initially bare CoSi2(111), ending in a Si-Co-Si trilayer, after adsorbing 24.6 H per nm², 1.10 nm² slab cell by r2SCAN+rVV10 (remark: a rebuilt layer, which a real surface needn't reach) -> mean Bader charge before the modification (surface Co bonded to 2 H of the added atoms) -1.02 e, mean Bader charge after the modification (surface Co bonded to 2 H of the added atoms) -0.80 e, mean length of the intact back bonds to Si before the modification (surface Co bonded to 2 H of the added atoms) 2.288 Å, mean length of the intact back bonds to Si after the modification (surface Co bonded to 2 H of the added atoms) 2.324 Å
GaAs(110) surface carrying 17.7 adsorbed chlorine atoms per nm², with no adsorbates beforehand, 1.35 nm² slab cell by r2SCAN+rVV10 (remark: a rebuilt layer, which a real surface needn't reach) -> mean Bader charge before the modification (surface Ga bonded to 1 Cl of the added atoms) 0.73 e, mean Bader charge after the modification (surface Ga bonded to 1 Cl of the added atoms) 0.90 e, mean length of the intact back bonds to As before the modification (surface Ga bonded to 1 Cl of the added atoms) 2.460 Å, mean length of the intact back bonds to As after the modification (surface Ga bonded to 1 Cl of the added atoms) 2.452 Å
AlN(10-10), with one OH on each top Al and one H on each top N, after adsorbing 2.2 HF per nm², 0.93 nm² slab cell by r2SCAN+rVV10 (remark: a rebuilt layer, which a real surface needn't reach; the starting surface has a lower form) -> mean Bader charge before the modification (surface Al bonded to 1 F of the added atoms) 2.52 e, mean Bader charge after the modification (surface Al bonded to 1 F of the added atoms) 2.54 e, mean length of the intact back bonds to N before the modification (surface Al bonded to 1 F of the added atoms) 1.893 Å, mean length of the intact back bonds to N after the modification (surface Al bonded to 1 F of the added atoms) 1.957 Å
H-saturated Si(110) (one H bonded to each top Si atom) after 2.4 HF per nm² have been adsorbed, 1.25 nm² slab cell by r2SCAN+rVV10 (remark: a rebuilt layer, which a real surface needn't reach) -> mean Bader charge before the modification (lifted surface Si bonded to 3 F of the added atoms) 0.67 e, mean Bader charge after the modification (lifted surface Si bonded to 3 F of the added atoms) 2.13 e, mean length of the intact back bonds to Si before the modification (lifted surface Si bonded to 3 F of the added atoms) 2.344 Å, mean length of the intact back bonds to Si after the modification (lifted surface Si bonded to 3 F of the added atoms) 2.338 Å
hydroxylated rutile SnO2(110), with 4.7 terminal OH and 4.7 bridging OH per nm², after replacing 0.8 OH per nm² by F, 1.29 nm² slab cell by r2SCAN+rVV10 (remark: sensitive to the slab's thickness) -> mean Bader charge before the modification (surface Sn bonded to 1 F of the added atoms) 2.60 e, mean Bader charge after the modification (surface Sn bonded to 1 F of the added atoms) 2.65 e, mean length of the intact back bonds to O before the modification (surface Sn bonded to 1 F of the added atoms) 2.078 Å, mean length of the intact back bonds to O after the modification (surface Sn bonded to 1 F of the added atoms) 2.068 Å
restructured surface of fluorine-containing amorphous Al<sub>2</sub>O<sub>3</sub> following uptake of 1.8 HF per nm², 1.11 nm² slab cell by r2SCAN+rVV10 (remark: a rebuilt layer, which a real surface needn't reach; one patch of a glass that a learned potential made) -> mean Bader charge before the modification (surface Al bonded to 1 F of the added atoms) 2.59 e, mean Bader charge after the modification (surface Al bonded to 1 F of the added atoms) 2.61 e, mean length of the intact back bonds to F, O before the modification (surface Al bonded to 1 F of the added atoms) 1.815 Å, mean length of the intact back bonds to F, O after the modification (surface Al bonded to 1 F of the added atoms) 1.823 Å
β-Si<sub>3</sub>N<sub>4</sub>(0001) (6.0 NH<sub>2</sub> nm⁻², 6.0 NH nm⁻²) covered with 5.3 nm⁻² of adsorbed HCl, 1.50 nm² slab cell by r2SCAN+rVV10 -> mean Bader charge before the modification (surface N bonded to 1 H of the added atoms) -1.57 e, mean Bader charge after the modification (surface N bonded to 1 H of the added atoms) -1.46 e
(0001) surface of GaN, three quarters of its topmost gallium atoms capped by OH and the remainder by H<sub>2</sub>O, following adsorption of 5.7 HF per square nanometer, 1.05 nm² slab cell by r2SCAN+rVV10 (remark: a rebuilt layer, which a real surface needn't reach; the polar slab has an unscreened field; the starting surface has a lower form) -> mean Bader charge before the modification (surface Ga bonded to 1 F of the added atoms) 1.72 e, mean Bader charge after the modification (surface Ga bonded to 1 F of the added atoms) 1.79 e, mean length of the intact back bonds to N before the modification (surface Ga bonded to 1 F of the added atoms) 1.948 Å, mean length of the intact back bonds to N after the modification (surface Ga bonded to 1 F of the added atoms) 1.941 Å
initially bare Ru(0001), after adsorbing 1.3 H per nm², 0.76 nm² cell by r2SCAN+rVV10 -> mean Bader charge before the modification (surface Ru bonded to 1 H of the added atoms) -0.06 e, mean Bader charge after the modification (surface Ru bonded to 1 H of the added atoms) 0.03 e, mean length of the intact back bonds to Ru before the modification (surface Ru bonded to 1 H of the added atoms) 2.656 Å, mean length of the intact back bonds to Ru after the modification (surface Ru bonded to 1 H of the added atoms) 2.667 Å
hydroxylated bixbyite In<sub>2</sub>O<sub>3</sub>(111) (3.4 bridging OH/nm²) after adsorption of 2.3 HF/nm², 1.78 nm² slab cell by r2SCAN+rVV10 (remark: a rebuilt layer, which a real surface needn't reach) -> mean Bader charge before the modification (surface O bonded to 1 H of the added atoms) -1.25 e, mean Bader charge after the modification (surface O bonded to 1 H of the added atoms) -1.26 e, mean length of the intact back bonds to In before the modification (surface O bonded to 1 H of the added atoms) 2.167 Å, mean length of the intact back bonds to In after the modification (surface O bonded to 1 H of the added atoms) 2.233 Å
hydroxylated wurtzite ZnO(0001) (5.6 bridging OH nm⁻²) after Br substitution of 3.7 OH nm⁻², 1.08 nm² slab cell by r2SCAN+rVV10 (remark: the polar slab has an unscreened field) -> mean Bader charge before the modification (surface Zn bonded to 1 Br of the added atoms) 1.30 e, mean Bader charge after the modification (surface Zn bonded to 1 Br of the added atoms) 1.25 e, mean length of the intact back bonds to O before the modification (surface Zn bonded to 1 Br of the added atoms) 1.980 Å, mean length of the intact back bonds to O after the modification (surface Zn bonded to 1 Br of the added atoms) 1.980 Å
initially bare Mo(100), after adsorbing 20.2 Cl per nm², 0.79 nm² cell by r2SCAN+rVV10 (remark: a rebuilt layer, which a real surface needn't reach; r2SCAN+rVV10's magnetism here may be an artefact) -> mean Bader charge before the modification (lifted surface Mo bonded to 4 Cl of the added atoms) -0.10 e, mean Bader charge after the modification (lifted surface Mo bonded to 4 Cl of the added atoms) 1.31 e